DFT results

We ran PET-OMat-S (machine-learned potential) on Ga2AlBSb4 (R3m) and found that its lowest optical phonon at the zone centre (negative if imaginary) is 38.87 cm⁻¹.
When ordered AlAs0.5Sb0.5 (R3m) (-3% [0001] uniaxial strain) is calculated with DFT (PBEsol), the lowest optical phonon at the zone centre (negative if imaginary) is 51.63 cm⁻¹.
We ran MACE-MPA-0+D3(BJ) (machine-learned potential) on B1 Ga1 N2 (Pmm2) and found that its lowest optical phonon at the zone centre (negative if imaginary) is -56.71 cm⁻¹.
When Ge1 Ni1 Ti1 V1 (Pmn2_1) is calculated with PET-OMat-S (machine-learned potential), the lowest optical phonon at the zone centre (negative if imaginary) is 65.51 cm⁻¹.
We ran DFT (PBEsol) on an isolated sheet of S1 Sb2 Te2 and found that its lowest optical phonon at the zone centre (negative if imaginary) is 49.88 cm⁻¹.
We ran SevenNet-0 (machine-learned potential) on SnSiO4 (P63) and found that its lowest optical phonon at the zone centre (negative if imaginary) is -59.67 cm⁻¹.
We ran DFT (r2SCAN) on Ga1 In2 Sb3 (I-4m2) and found that its lowest optical phonon at the zone centre (negative if imaginary) is 41.29 cm⁻¹.
When Fe1 Ni2 (I4/mmm) (at the lattice parameters of PtNi2) is calculated with EAM (force field), the lowest optical phonon at the zone centre (negative if imaginary) is 164.1 cm⁻¹.
When NdS (Fm-3m) (-2.4% uniaxial strain along [001]) is calculated with DFT (PBE), the lowest optical phonon at the zone centre (negative if imaginary) is 238.5 cm⁻¹.
We ran DFT (PBE) on C1 Ge1 Sn2 (Pmm2) and found that its lowest optical phonon at the zone centre (negative if imaginary) is 54.79 cm⁻¹.
When Ca2 H1 N1 (P-3m1) (uniaxial [0001] strain of -3%, laterally clamped) is calculated with DFT (PBEsol), the lowest optical phonon at the zone centre (negative if imaginary) is 187.2 cm⁻¹ and the mean electronic relative permittivity is 5.776.
We ran DFT (PBEsol) on C2 Hf1 Ta1 (P4/mmm) and found that its lowest optical phonon at the zone centre (negative if imaginary) is 162.5 cm⁻¹.
When an isolated sheet of B1 N1 O2 (+0.5% in-plane uniaxial strain perpendicular to the shortest lattice vector) is calculated with rev-vdW-DF2, the lowest optical phonon at the zone centre (negative if imaginary) is 195.8 cm⁻¹.
When Al2 Nb1 Ni1 (I-4m2) ((001) in-plane biaxial strain of -1.5%) is calculated with DFT (PBE), the lowest optical phonon at the zone centre (negative if imaginary) is 133.0 cm⁻¹.
When cubic Ca3NAs (at the lattice parameters of Ca3NP) is calculated with SevenNet-0 (machine-learned potential), the lowest optical phonon at the zone centre (negative if imaginary) is 92.14 cm⁻¹.
We ran DFT (PBE) on ordered PbHf0.5Ti0.5O3 (P4mm) (initial space group Cm) and found that its lowest optical phonon at the zone centre (negative if imaginary) is 42.68 cm⁻¹ and its mean electronic relative permittivity is 6.268.
We ran SevenNet-0 (machine-learned potential) on an isolated sheet of Ge1 S1 (+1.5% in-plane biaxial strain) and found that its lowest optical phonon at the zone centre (negative if imaginary) is 58.76 cm⁻¹.
When ordered MoS0.25Se1.25Te0.5 (Pm) is calculated with PET-OMAD-S+D3(BJ) (machine-learned potential), the lowest optical phonon at the zone centre (negative if imaginary) is 33.40 cm⁻¹.
We ran PET-OMat-S (machine-learned potential) on InAlSb2 (P3m1) (+1.8% shear strain between [11-20] and [0001]) and found that its lowest optical phonon at the zone centre (negative if imaginary) is 36.43 cm⁻¹.
We ran DFT (PBE) on ordered In0.5Al0.5As0.5Sb0.5 (Pm) and found that its lowest optical phonon at the zone centre (negative if imaginary) is 42.23 cm⁻¹.
When CuPt-ordered GaP0.5As0.5 (+1.5% [11-20] uniaxial strain) is calculated with PBEsol+D3(BJ), the lowest optical phonon at the zone centre (negative if imaginary) is 62.79 cm⁻¹.
When Cd3SiS (P3m1) is calculated with MACE-MPA-0 (machine-learned potential) (remark: doubtful: it relaxed to a cell whose proportions differ from the given one's by over 8%), the lowest optical phonon at the zone centre (negative if imaginary) is 35.48 cm⁻¹.
When Ba1 N2 Si1 (R3m) (at the lattice parameters of PbSiN2) is calculated with PET-MAD-S 1.6+D3(BJ) (machine-learned potential), the lowest optical phonon at the zone centre (negative if imaginary) is 125.3 cm⁻¹.
When Y2ZnZrO6 (P21/c) is calculated with MACE-MPA-0+D3(BJ) (machine-learned potential), the lowest optical phonon at the zone centre (negative if imaginary) is 57.26 cm⁻¹.